Simulation summary

At the DFT (r2SCAN) level, Nb4Ba5LiO15 (R-3m, No. 166) shows a magnetic moment of 0.04 μB/atom.
At the DFT (r2SCAN) level, Nb2Ba4O9 (P-6, No. 174) shows a magnetic moment of 0.00 μB/atom.